Computed values

* w-aluminum nitride, complex of a calcium-for-aluminum substitution and a lithium-for-aluminum substitution, charge 0, spin 1/2, about C1 symmetry, nucleus: Li with 4 N at 1.87 to 2.04 Å, part of the defect, 2.04 Å from the atom with the most spin: hybrid DFT (HSE06) ⁷Li A-tensor eigenvalue with the smallest absolute value -1.02 MHz, intermediate-magnitude principal component of the ⁷Li HFC tensor -3.98 MHz, largest-magnitude principal component of the ⁷Li HFC tensor -9.72 MHz